| crystal | symmetry | functional | remark | result | expt. |
|---|---|---|---|---|---|
| Ge2Sn | P3m1, #156 | MACE-MPA-0 (machine-learned potential) | - | shear modulus (VRH average) 23.69 GPa; Hill Young's modulus E_H 62.55 GPa; second-order elastic constant C11 92.97 GPa; second-order elastic constant C12 42.55 GPa; second-order elastic constant C13 37.61 GPa; second-order elastic constant C33 100.0 GPa | - |
| AsBiCd3 | Cmme, #67 | PET-MAD-S 1.6 (machine-learned potential) | - | shear modulus (VRH average) 9.84 GPa; Hill Young's modulus E_H 27.13 GPa | - |
| Ca6SnBiN2 | Fm-3m | PET-OMat-S (machine-learned potential) | - | shear modulus (VRH average) 42.29 GPa; Hill Young's modulus E_H 101.2 GPa; second-order elastic constant C11 104.8 GPa; second-order elastic constant C12 30.81 GPa; second-order elastic constant C44 46.23 GPa; isotropic Poisson ratio (VRH) 0.196 | - |
| InKSe2 | P-4m2, #115 | SevenNet-l3i5 (machine-learned potential) | doubtful: the cell is unstable against strain in DFT | shear modulus (VRH average) 5.61 GPa; Hill Young's modulus E_H 15.54 GPa; second-order elastic constant C11 40.91 GPa; second-order elastic constant C12 7.21 GPa; second-order elastic constant C13 16.74 GPa; second-order elastic constant C33 41.74 GPa | - |
| GeIr3PtSi3 | Pm, #6 | MACE-MPA-0 (machine-learned potential) | - | shear modulus (VRH average) 88.89 GPa; Hill Young's modulus E_H 232.6 GPa; isotropic Poisson ratio (VRH) 0.308; polycrystalline longitudinal sound velocity 5.002 km s⁻¹; speed of sound (shear waves, polycrystal) 2.633 km s⁻¹; Debye temperature Θ_D from the average sound velocity 355.1 K | - |
| CN2Ti3 | P-3m1, #164 | MACE-MPA-0 (machine-learned potential) | - | shear modulus (VRH average) 194.2 GPa; Hill Young's modulus E_H 471.3 GPa; second-order elastic constant C11 525.1 GPa; second-order elastic constant C12 138.5 GPa; second-order elastic constant C13 158.6 GPa; second-order elastic constant C33 503.6 GPa | - |
| ordered Zr0.25Hf0.75N | R-3m, #166 | SevenNet-l3i5 (machine-learned potential) | - | shear modulus (VRH average) 121.4 GPa; Hill Young's modulus E_H 314.7 GPa; second-order elastic constant C11 416.0 GPa; second-order elastic constant C12 171.6 GPa; second-order elastic constant C13 192.1 GPa; second-order elastic constant C33 371.8 GPa | - |
| ordered Sn0.5Ge0.5 | P63mc, #186 | r2SCAN | - | shear modulus (VRH average) 36.15 GPa; Hill Young's modulus E_H 89.03 GPa; second-order elastic constant C11 107.9 GPa; second-order elastic constant C12 33.67 GPa; second-order elastic constant C13 21.87 GPa; second-order elastic constant C33 126.7 GPa | - |
| zinc-blende Si0.5Ge0.5 | - | LDA | - | shear modulus (VRH average) 62.22 GPa; Hill Young's modulus E_H 150.3 GPa; structural energy difference relative to the Imm2 form 5.22 meV/atom | - |
| Ag2Sb | R-3m, #166 | PET-OMAD-S (machine-learned potential) | - | shear modulus (VRH average) 21.37 GPa; Hill Young's modulus E_H 59.05 GPa; second-order elastic constant C11 102.0 GPa; second-order elastic constant C12 70.48 GPa; second-order elastic constant C13 70.31 GPa; second-order elastic constant C33 127.7 GPa | - |
| CsCl-type CsBr | Pm-3m | PBEsol | - | shear modulus (VRH average) 9.54 GPa; Hill Young's modulus E_H 23.84 GPa; second-order elastic constant C11 31.27 GPa; second-order elastic constant C12 8.24 GPa; second-order elastic constant C44 8.40 GPa | shear modulus = 8.8 GPa (cubic, 293 K, polycrystal average from single-crystal data), Young's modulus = 22.4 GPa (polycrystal, 293 K, Hill average computed from single-crystal elastic constants), C11 = 30 GPa (300 K), C12 = 8.27 GPa (CsCl type, single crystal, 286 K), C44 = 7.6 GPa (single crystal, 298 K, adiabatic) |
| LiBiO3 | R-3c | SevenNet-l3i5 (machine-learned potential) | - | shear modulus (VRH average) 54.07 GPa; Hill Young's modulus E_H 136.5 GPa; second-order elastic constant C11 174.9 GPa; second-order elastic constant C12 64.81 GPa; second-order elastic constant C13 64.09 GPa; second-order elastic constant C33 133.8 GPa | - |